compound	symmetry	theory	result
L12 Cu<sub>3</sub>Al	-	r2SCAN	real part of the relative permittivity at 633 nm -9.2; Im(ε) at 633 nm 1.8
HgNpCl<sub>3</sub>	P-1	r²SCAN+rVV10	mean atomic volume 29.8 Å³/atom
CrIr<sub>3</sub>	Pm-3m	r²SCAN + spin-orbit coupling	Cr orbital moment for magnetization along the a axis 0.055 Bohr magnetons; Ir orbital moment for magnetization along the a axis 0.072 Bohr magnetons
Nb<sub>4</sub>SiBi<sub>2</sub>	I4/mcm	r2SCAN	N(E<sub>F</sub>) 0.60 per eV per atom